{"compound": "amorphous multicomponent oxide with In, Ga and Zn cations in a mole ratio of 2:2:1", "system": "Ga atom (bonded to 4 O at 1.84 to 1.87 Å) (the lower in coupling of 2 such), defect-free, quenched sample 5", "method": "DFT-r2SCAN", "remark": "such values missed their lab check; a learned potential made the glass", "quadrupole coupling C_Q of ⁷¹Ga [MHz]": -10.2, "field-gradient asymmetry η": 0.67}
{"compound": "amorphous multicomponent oxide with In, Ga and Zn cations in a mole ratio of 1:3:2", "system": "O atom (neighbours Zn at 1.93 Å (which has 4 O), Zn at 1.98 Å (4 O), Zn at 1.99 Å (4 O), Zn at 2.00 Å (4 O)), defect-free, quenched sample 7", "method": "DFT-r2SCAN", "remark": "not checked against measurements; a learned potential made the glass", "initial-state O 1s binding-energy shift (relative to its element's mean in the defect-free film) [eV]": -0.27}
{"compound": "one Sn atom on free-standing monolayer 1H-MoS2 with two neighbouring S vacancies in the upper face", "method": "r2SCAN+rVV10", "remark": "not checked against measurements; assumes that the spin changes freely", "barrier to pass through the sheet from where it lands (from above) [eV]": 5.21, "barrier to pass through the sheet from where it lands (from below) [eV]": 3.78}
{"compound": "SiCl4* → SiCl3* + Cl* on Si-terminated C54-TiSi2(111) (8.8 preadsorbed Si/nm²)", "system": "1.36 nm² cell", "method": "RPBE//rev-vdW-DF2", "remark": "DFT didn't follow the whole path", "reverse activation barrier from the separately adsorbed products [eV]": 1.48, "energy of the transition state relative to the gas-phase reactant [eV]": 1.25}